* MoIr3Al2 (P4/mmm), (110) surface, 6.1 Å film: vdW-DF3-opt1 density of states within about 0.2 eV of the Fermi level 0.762 states/eV per atom
* CrCo5Ga4 (110) surface (P4/mmm), 8.0 Å slab: HSE06 density of states within about 0.2 eV of the Fermi level 0.218 states/eV per atom, spin polarisation near the Fermi level 15.20 %, largest spin moment on one atom 2.891 μB
* NbIr, slab cut parallel to the (101) plane, thickness of about 9 Å, with substitution of the outermost Nb by V: vdW-DF2 density of states within about 0.2 eV of the Fermi level 0.968 states/eV per atom, spin polarisation near the Fermi level 13.13 %, largest spin moment on one atom 1.474 μB
* WRh3Al2, slab cut parallel to the (101) plane, ~11 Å thick ({301} of the parent tetragonal lattice), outermost Al replaced by Ti: HSE06 density of states within about 0.2 eV of the Fermi level 0.259 states/eV per atom
* NbW2Mo (Fm-3m): SOGGA density of states within about 0.2 eV of the Fermi level 0.390 states/eV per atom, mean Fermi velocity 7.796 10⁵ m/s
* YbNi2Ge2 (I4/mmm), (100) surface, 8.0 Å film: HSE06 (remark: doubtful) density of states within about 0.2 eV of the Fermi level 0.416 states/eV per atom
* half-Heusler ErAuSn (110) surface, 4.7 Å slab: PBEsol density of states within about 0.2 eV of the Fermi level 3.019 states/eV per atom, spin polarisation near the Fermi level -78.05 %, largest spin moment on one atom 2.426 μB
* HfIr2Zn (Fm-3m), (110) surface, 8.8 Å film: r2SCAN density of states within about 0.2 eV of the Fermi level 0.451 states/eV per atom
* NiCu (I4_1/amd): HLE17 density of states within about 0.2 eV of the Fermi level 0.684 states/eV per atom, mean Fermi velocity 2.551 10⁵ m/s
* AgIn5 (P4/mmm): HISS density of states within about 0.2 eV of the Fermi level 0.395 states/eV per atom
* Pd8Zn2Sb (110) surface (C2/m), 7.7 Å slab: PBEsol density of states within about 0.2 eV of the Fermi level 0.475 states/eV per atom
* RhPd4 (R-3m): PBEsol density of states within about 0.2 eV of the Fermi level 1.932 states/eV per atom, shear modulus (Hill average) 72.28 GPa, Young's modulus (Hill average) 195.5 GPa, elastic constant C11 333.1 GPa, elastic constant C12 175.3 GPa, elastic constant C13 154.1 GPa
* Pt2ZnSi2 (110) surface (C2/m), 8.2 Å slab: N12 density of states within about 0.2 eV of the Fermi level 0.278 states/eV per atom
* Cu2MoCl6 (R-3): MS-B86bl density of states within about 0.2 eV of the Fermi level 0.480 states/eV per atom, spin polarisation near the Fermi level 99.88 %, largest spin moment on one atom 1.999 μB
* Ag5Al3 (11-20) surface (R3m), 4.4 Å slab: HSE06 density of states within about 0.2 eV of the Fermi level 0.423 states/eV per atom
* Ni2Sn3, slab cut parallel to the (0001) plane, thickness of about 12 Å, with substitution of the outermost Sn by Al: MGGAC (remark: doubtful) density of states within about 0.2 eV of the Fermi level 0.440 states/eV per atom
* Zr4CoGa (101) surface (P4/mcc), 6.2 Å slab: vdW-DF3-opt1 density of states within about 0.2 eV of the Fermi level 1.238 states/eV per atom
* L12 TiPt3 (311) surface, 4.7 Å slab: r²SCAN+SOC density of states within about 0.2 eV of the Fermi level 0.611 states/eV per atom
* ZrInTe (100) surface (I4/mmm), 8.0 Å slab: HSE12s (remark: doubtful) density of states within about 0.2 eV of the Fermi level 0.526 states/eV per atom
* FePd2Au (P4/mmm), (110) surface, 3.9 Å film: PBEsol density of states within about 0.2 eV of the Fermi level 0.913 states/eV per atom, spin polarisation near the Fermi level -56.44 %, largest spin moment on one atom 3.224 μB
* CaIrPtSi2 (100) surface (P4/nmm), 6.1 Å slab: r²SCAN+SOC density of states within about 0.2 eV of the Fermi level 0.488 states/eV per atom
* Au2Al, (110) film, about 10 Å thick: SCAN+rVV10 density of states within about 0.2 eV of the Fermi level 0.253 states/eV per atom
* Ti5MnRh4 (110) surface (P4/mmm), 4.2 Å slab: HSE06 (remark: doubtful) density of states within about 0.2 eV of the Fermi level 0.542 states/eV per atom
* LaZnAs2, (100) film, about 8 Å thick (on the ordered crystal's own axes), with Mg for the outermost Zn: mBEEF density of states within about 0.2 eV of the Fermi level 0.487 states/eV per atom